Crystal, Symmetry, System, Theory, Remark, ¹⁷⁷Hf Fermi contact hyperfine interaction [MHz], ¹⁷⁷Hf anisotropic hyperfine parameter b (A∥ = a + 2b) [MHz]
ordered Hf0.5Zr0.5O2, Pc, "carbon–fluorine complex (C(O)–F(O)), polar orthorhombic phase, Hf and Zr in alternate (001) planes, charge 0, spin 1/2, on the O site with 1 Hf and 2 Zr at a mean 2.11 Å and the O site with 2 Hf and 2 Zr at a mean 2.19 Å, about C1 symmetry, nucleus: Hf with 6 O at 2.07 to 2.31 Å and 1 C at 2.26 Å, 2.26 Å from the atom with the most spin", r2SCAN on HSE06 geometries, this charge is never the stable one; the isotropic part lacks core polarization, 78.0, 12.7